Computed values

Compound, System, Functional, Al-N distance (bond that the reaction forms) [Å], Al-N Mayer bond order (bond that the reaction forms)
product complex of the gas-phase ligand exchange Nb((CH3)3CN)(N(CH3)2)3 + Al(CH3)2Cl → Nb((CH3)3CN)(N(CH3)2)2Cl + Al(N(CH3)2)(CH3)2, singlet spin state, ωB97X-D3(BJ), 1.94, 0.59
intermediate of the gas-phase ligand exchange Co(Me-amd)2 + AlH3 → CoH(Me-amd) + AlH2(Me-amd), "quartet, with both the old and the new bonds; Me-amd: N,N'-dimethylacetamidinate", ωB97X-D3(BJ), 1.88, 0.80